Simulation summary

According to r2SCAN meta-GGA, an O atom (bonded to 2 In, 1 Ga and 1 Zn; 3.35 Å from the defect) at an O vacancy (charge 0; the missing O was bonded to 1 In, 1 Ga and 1 Zn; nearest metals Ga at 1.5 Å, Zn at 1.8 Å, In at 1.8 Å, In at 3.4 Å and Zn at 3.4 Å) in non-crystalline InGaZnO4 formed by cooling at 3 kelvin per picosecond (remark: not checked against measurements; a learned potential made the glass; with the core hole its sign may differ) has an initial-state O 1s core-level binding energy shift relative to the O average in the defect-free film of 0.19 eV and an initial-state O 1s core-level shift (CLS) from the same atom's binding energy in the pristine structure of -0.29 eV.

At the transition-state theory on optB88-vdW//r2SCAN+rVV10 level, the reaction [C6H4N3]* + Ru(EtCp)2 → EtCp* + [C6H4N3]Ru(EtCp) (Ru(EtCp)2 = bis(ethylcyclopentadienyl)ruthenium) at a full inhibitor layer of benzotriazole (bound by benzotriazole + OH* → C6H4N3* + H2O; 2.1 per nm²) on amorphous SiO2 with 4.1 OH per nm² (1.45 nm² cell, gas at 10 Pa) (remark: not checked against measurements; a higher saddle may lie on the way; from a constrained structure, not a true saddle; one patch of a glass that a learned potential made; the slab has a lower form; with estimated vibrations) shows a log₁₀ of the net reaction rate per surface site (s⁻¹) at 150 °C, side reactions ignored of -41.1, a log₁₀ of the net reaction rate per surface site (s⁻¹) at 250 °C, side reactions ignored of -33.4 and a log₁₀ of the net reaction rate per surface site (s⁻¹) at 350 °C, side reactions ignored of -28.5.